Formula; System; Theory; Remark; Result
amorphous indium-zinc oxide (2:1 In:Zn); "O atom (bonded to 3 In; 3.04 Å from the defect) at an O vacancy (charge 0; the missing O was bonded to 3 In; nearest metals In at 1.7 Å, In at 2.1 Å, In at 3.4 Å, In at 3.6 Å and In at 3.8 Å)"; DFT (r2SCAN); "such values missed their lab check; a learned potential made the glass; it may ionize in a larger cell"; "¹⁷O QCC (C_Q) 5.48 MHz; electric field gradient asymmetry parameter 0.44"
a-InGaZnO (In:Ga:Zn = 2:3:1); O atom (bonded to 2 In and 2 Ga at 1.88 to 2.29 Å), quenched structure 5, no defects; HSE06 on r²SCAN geometries; "such values missed their lab check; a learned potential made the glass"; ¹⁷O QCC (C_Q) -2.84 MHz
a-InGaZnO (In:Ga:Zn = 1:4:1); "O atom (bonded to 1 In and 2 Ga; to 1 In, 2 Ga and 1 Zn without the defect; 3.91 Å from the defect) at an O vacancy (charge +2; the missing O was bonded to 2 Ga and 1 Zn; nearest metals Ga at 2.0 Å, Ga at 2.3 Å, Ga at 2.6 Å, Zn at 2.7 Å and In at 3.4 Å)"; LAK on r²SCAN geometries; "such values missed their lab check; a learned potential made the glass; includes a lasting rearrangement of the glass"; ¹⁷O QCC (C_Q) 4.03 MHz